Simulation summary

CrSBr(001)/Si2N2O(110) interface
functional: r2SCAN+rVV10
separation work: 0.278 J/m²
shortest nearest-neighbor distance across the interface: 2.73 Å
interface dipole Δ: -1.00 eV

Fm-3m Cu(110) on F-43m YNiSb(110)
functional: r2SCAN+rVV10
remark: this method failed a lab check: work of separation
separation work: 2.62 J/m²

TiS3(101)/In2O3(100) interface, coincidence cell 2
functional: r2SCAN+rVV10
separation work: 0.785 J/m²
shortest nearest-neighbor distance across the interface: 1.94 Å
interface dipole Δ: -0.548 eV

Pd(110)/TiAl(110) interface, coincidence cell 2
functional: r2SCAN+rVV10
separation work: 4.50 J/m²
shortest nearest-neighbor distance across the interface: 2.30 Å
contact potential across the interface: 0.695 eV

BeSe(110)/Cs2ZrCl6(110) interface
functional: r2SCAN+rVV10
separation work: 0.292 J/m²
shortest nearest-neighbor distance across the interface: 2.29 Å
interface dipole Δ: 1.26 eV

Mo3Si(111)/BaMg2P2(0001) interface
functional: r2SCAN+rVV10
remark: this method failed a lab check: work of separation
separation work: 2.30 J/m²

YNbO4(010)/TiO2(100) (P4_2/mnm) interface
functional: r2SCAN+rVV10
separation work: 0.667 J/m²
shortest nearest-neighbor distance across the interface: 1.92 Å
interface dipole Δ: -0.436 eV

NaScO2(0001)/WS2(0001) interface
functional: r2SCAN+rVV10
separation work: 0.383 J/m²
shortest nearest-neighbor distance across the interface: 2.97 Å
interface dipole Δ: -2.01 eV

YPt2(100)/Au(100) interface, coincidence cell 3
functional: r2SCAN+rVV10
separation work: 3.27 J/m²
shortest nearest-neighbor distance across the interface: 2.74 Å
contact potential across the interface: -2.05 eV

Ga(010) on Ta-ended TaN(10−11) (tungsten carbide structure)
functional: r2SCAN+rVV10
ideal work of separation (W_sep): 3.25 J/m²
adhesion energy Wad (capped at twice the metal's surface energy): 2.64 J/m²
equilibrium wetting angle θeq: 0 °
separation between the metal and substrate slabs: 2.26 Å

TaB2(10-11)/SrCl2(111) interface
functional: r2SCAN+rVV10
remark: this method failed a lab check: work of separation
separation work: 0.596 J/m²

Bi2O2Te(112)/GeS(100) interface
functional: r2SCAN+rVV10
separation work: 0.440 J/m²
shortest nearest-neighbor distance across the interface: 3.05 Å

Cd(0001)/TiN(100) interface
functional: r2SCAN+rVV10
separation work: 0.905 J/m²
shortest nearest-neighbor distance across the interface: 2.69 Å
contact potential across the interface: 1.05 eV

Hf5Te4(110)/MgPdF6(11-20) interface
functional: r2SCAN+rVV10
remark: this method failed a lab check: work of separation
separation work: 3.59 J/m²

Ni3Ge(100)/Bi2O3(10-1) interface
functional: r2SCAN+rVV10
remark: this method failed a lab check: work of separation
separation work: 1.30 J/m²

C2/m Ga4GeO8(20-1) on P63/m Ca5P3O12F(0001)
functional: r2SCAN+rVV10
separation work: 0.760 J/m²
shortest nearest-neighbor distance across the interface: 1.94 Å
interface dipole Δ: 1.66 eV

Nb(100)/CuGaS2(103) interface, coincidence cell 3
functional: r2SCAN+rVV10
remark: this method failed a lab check: work of separation
separation work: 3.70 J/m²

Er(0001)/Bi2Te2Se(0001) interface
functional: r2SCAN+rVV10
remark: this method failed a lab check: work of separation
separation work: 1.84 J/m²

Zn(0001) bonded to TaN-terminated ε-Fe2N-type Ta2N(11−21)
functional: r2SCAN+rVV10
ideal work of separation (W_sep): 2.58 J/m²
equilibrium wetting angle θeq: 0 °
separation between the metal and substrate slabs: 2.18 Å

AlB2(10-11)/Cu(110) interface, coincidence cell 4
functional: r2SCAN+rVV10
separation work: 2.64 J/m²
shortest nearest-neighbor distance across the interface: 2.09 Å
contact potential across the interface: -0.115 eV

AgGaTe2(101)/Sb2S3(100) interface
functional: r2SCAN+rVV10
separation work: 0.198 J/m²
shortest nearest-neighbor distance across the interface: 2.60 Å
interface dipole Δ: 0.133 eV

Pd(111)/HgCdO2(100) interface
functional: r2SCAN+rVV10
remark: this method failed a lab check: work of separation
separation work: 1.53 J/m²

TlI(010)/rhombohedral Al2O3(01-12) interface, coincidence cell 2
functional: r2SCAN+rVV10
separation work: 0.417 J/m²
shortest nearest-neighbor distance across the interface: 2.78 Å
interface dipole Δ: -0.125 eV

hexagonal C(0001)/HfB2(10-11) interface
functional: r2SCAN+rVV10
separation work: 0.456 J/m²
shortest nearest-neighbor distance across the interface: 3.13 Å
contact potential across the interface: 0.0226 eV

CoGe2(201)/Mo(110) interface
functional: r2SCAN+rVV10
separation work: 4.02 J/m²
shortest nearest-neighbor distance across the interface: 2.47 Å
contact potential across the interface: 0.150 eV

Th2N2Te(101)/MoO3(100) interface, coincidence cell 2
functional: r2SCAN+rVV10
separation work: 0.834 J/m²
shortest nearest-neighbor distance across the interface: 2.40 Å
interface dipole Δ: -3.02 eV

P63/mmc Nb2GaC(0001) on P63/mmc Ru(0001)
functional: r2SCAN+rVV10
separation work: 5.82 J/m²
shortest nearest-neighbor distance across the interface: 2.54 Å
contact potential across the interface: -0.345 eV

Zr3O(0001)/TaSi2(0001) interface
functional: r2SCAN+rVV10
separation work: 4.67 J/m²
shortest nearest-neighbor distance across the interface: 2.55 Å
contact potential across the interface: 0.167 eV

Nb5Te4(110)/TiC(100) interface
functional: r2SCAN+rVV10
separation work: 0.841 J/m²
shortest nearest-neighbor distance across the interface: 2.21 Å
contact potential across the interface: -0.522 eV

YAg(110)/HfPdSn(110) interface
functional: r2SCAN+rVV10
remark: this method failed a lab check: work of separation
separation work: 2.71 J/m²

P-62m Pd2Ge(10-10) on F-43m BP(110)
functional: r2SCAN+rVV10
remark: this method failed a lab check: work of separation
separation work: 2.05 J/m²

Fm-3m Th(111) on Pnma NiSi(111), fit 2
functional: r2SCAN+rVV10
separation work: 3.68 J/m²
shortest nearest-neighbor distance across the interface: 2.63 Å
contact potential across the interface: -0.810 eV